DFT results

With GGA-PBEsol, we obtain for the (110) surface of Y4ScS4 (I4/m) (11.9 Å slab) a surface formation energy of 1.14 J/m^2.